Q: What does LAK + Landauer transport give for Ni at the Σ13 (320)[001] symmetric tilt grain boundary in fcc Cu (substituting for Cu, 4.34 solute atoms per nm²) (remark: the same calculation in r2SCAN missed its lab check on pure metals' clean boundaries; the solute hardly binds there; the solute's site lies off the boundary plane; may not be converged)?
A: The solute contribution to the specific grain boundary resistance is 0.073 fΩ m², the areal resistance is 0.194 fΩ m², the mean electron reflection probability is 18.4 % and the ballistic Landauer conductance per unit area is 0.9489 ×10¹⁵ S/m².

Q: What does r²SCAN + Landauer transport give for Mn at the Σ9 (221)[1-10] symmetric tilt grain boundary in fcc Rh (substituting for Rh, 4.62 solute atoms per nm²) (remark: this method missed its lab check on pure metals' clean boundaries; what a magnetic solute adds depends strongly on the functional; may not be converged)?
A: The solute contribution to the specific grain boundary resistance is 0.177 fΩ m², the areal resistance is 0.581 fΩ m², the mean electron reflection probability is 56.7 % and the ballistic Landauer conductance per unit area is 0.9760 ×10¹⁵ S/m².

Task: estimate the LAK + Landauer transport result for Cu solute at the Σ9 (221)[1-10] STGB in bcc Mo (substituting for Mo, 3.36 solute atoms per nm²) (remark: the same calculation in r2SCAN missed its lab check on pure metals' clean boundaries; may not be converged).
Answer: solute contribution to the specific grain boundary resistance 0.129 fΩ m², areal resistance 1.07 fΩ m², mean electron reflection probability 55.3 % and ballistic Landauer conductance per unit area 0.5146 ×10¹⁵ S/m²

Task: estimate the PBEsol + Landauer transport result for Ag at the interface of a Σ7 (0001) twist bicrystal of hcp Ru (substituting for Ru, 2.26 solute atoms per nm²) (remark: the same calculation in r2SCAN missed its lab check on pure metals' clean boundaries; the solute changed the boundary's structure; may not be converged).
Answer: solute contribution to the specific grain boundary resistance 0.052 fΩ m², areal resistance 0.677 fΩ m², mean electron reflection probability 53.2 % and ballistic Landauer conductance per unit area 0.7853 ×10¹⁵ S/m²

Q: What does LAK + Landauer transport give for molybdenum at the (001) twist boundary (Σ5) of fcc iridium (substituting for Ir, 2.71 solute atoms per nm²) (remark: the same calculation in r2SCAN missed its lab check on pure metals' clean boundaries; may not be converged)?
A: The solute contribution to the specific grain boundary resistance is 0.128 fΩ m², the areal resistance is 0.752 fΩ m², the mean electron reflection probability is 60.0 % and the ballistic Landauer conductance per unit area is 0.7977 ×10¹⁵ S/m².

Q: What does PBEsol + Landauer transport give for the C54 TiSi2 (131) twin boundary with Zn substituting for Ti (2.74 solute atoms per nm², with a the shortest axis and c the longest) (remark: the same calculation in r2SCAN missed its lab check on pure metals' clean boundaries; may not be converged)?
A: The solute contribution to the specific grain boundary resistance is 0.49 fΩ m², the areal resistance is 2.41 fΩ m², the mean electron reflection probability is 60.0 % and the ballistic Landauer conductance per unit area is 0.2488 ×10¹⁵ S/m².

Task: estimate the PBEsol with spin–orbit coupling + Landauer transport result for Cl at the Σ5 (210)[001] symmetric tilt grain boundary in bcc W (substituting for W, 1.11 solute atoms per nm²) (remark: the same calculation in r2SCAN missed its lab check on pure metals' clean boundaries; may not be converged).
Answer: solute contribution to the specific grain boundary resistance -0.020 fΩ m², areal resistance 1.58 fΩ m², mean electron reflection probability 55.5 % and ballistic Landauer conductance per unit area 0.3524 ×10¹⁵ S/m²

Task: estimate the PBEsol + Landauer transport result for substitutional Co (Ni site) at the (011) twin boundary of NiSi in the MnP structure (3.01 solute atoms per nm²) (remark: the same calculation in r2SCAN missed its lab check on pure metals' clean boundaries; the solute hardly binds there; the solute's site lies off the boundary plane; may not be converged).
Answer: solute contribution to the specific grain boundary resistance 1.01 fΩ m², areal resistance 2.79 fΩ m², mean electron reflection probability 61.4 % and ballistic Landauer conductance per unit area 0.2202 ×10¹⁵ S/m²

Task: estimate the PBEsol + Landauer transport result for Ru occupying the Al site at the (211) twin boundary in θ-CuAl2 (1.36 solute atoms per nm²) (remark: the same calculation in r2SCAN missed its lab check on pure metals' clean boundaries; may include another fault beside the boundary; may not be converged).
Answer: solute contribution to the specific grain boundary resistance 0.166 fΩ m², areal resistance 1.03 fΩ m², mean electron reflection probability 50.5 % and ballistic Landauer conductance per unit area 0.4888 ×10¹⁵ S/m²

Task: estimate the LDA + Landauer transport result for substitutional Co on the Ru site at the Σ7(321)[-111] symmetric tilt grain boundary in CsCl-type RuAl (1.0 solute atoms per nm²) (remark: the same calculation in r2SCAN missed its lab check on pure metals' clean boundaries; what a magnetic solute adds depends strongly on the functional; the functionals differ on the solute's moment; may not be converged; its magnetic state is unsure).
Answer: solute contribution to the specific grain boundary resistance -0.11 fΩ m², areal resistance 0.957 fΩ m², mean electron reflection probability 56.7 % and ballistic Landauer conductance per unit area 0.5924 ×10¹⁵ S/m²

Task: estimate the LAK + Landauer transport result for Ag substituting for Al at the Σ3 (111)[1-10] symmetric tilt grain boundary in CsCl-type NiAl (7.04 solute atoms per nm²) (remark: the same calculation in r2SCAN missed its lab check on pure metals' clean boundaries; may not be converged).
Answer: solute contribution to the specific grain boundary resistance 0.132 fΩ m², areal resistance 0.850 fΩ m², mean electron reflection probability 47.8 % and ballistic Landauer conductance per unit area 0.5625 ×10¹⁵ S/m²

Q: What does r²SCAN + Landauer transport give for Ni at the Σ5 [001] symmetric tilt grain boundary with (210) boundary plane in fcc Al (interstitial, 5.61 solute atoms per nm²) (remark: this method missed its lab check on pure metals' clean boundaries; may not be converged)?
A: The solute contribution to the specific grain boundary resistance is 0.109 fΩ m², the areal resistance is 0.546 fΩ m², the mean electron reflection probability is 43.5 % and the ballistic Landauer conductance per unit area is 0.7974 ×10¹⁵ S/m².

Task: estimate the PBEsol + Landauer transport result for Ru substituting for Mo at the (112)[1-10] symmetric tilt grain boundary in C11b MoSi2 (1.22 solute atoms per nm²) (remark: the same calculation in r2SCAN missed its lab check on pure metals' clean boundaries; the functionals differ widely on the added resistance; may not be converged; sensitive to the cell, as the crystal has few channels).
Answer: solute contribution to the specific grain boundary resistance 1.3 fΩ m², areal resistance 15.0 fΩ m², mean electron reflection probability 68.4 % and ballistic Landauer conductance per unit area 0.04557 ×10¹⁵ S/m²

Q: What does LDA + Landauer transport give for Ti_Al substitutional defect at the Σ11 (113)/[1-10] symmetric tilt GB in L1₂ Al3Sc (0.9 solute atoms per nm²) (remark: the same calculation in r2SCAN missed its lab check on pure metals' clean boundaries; the functionals differ widely on the added resistance; what a magnetic solute adds depends strongly on the functional; the functionals differ on the solute's moment; may not be converged; its magnetic state is unsure)?
A: The solute contribution to the specific grain boundary resistance is 0 fΩ m², the areal resistance is 1.71 fΩ m², the mean electron reflection probability is 49.5 % and the ballistic Landauer conductance per unit area is 0.2891 ×10¹⁵ S/m².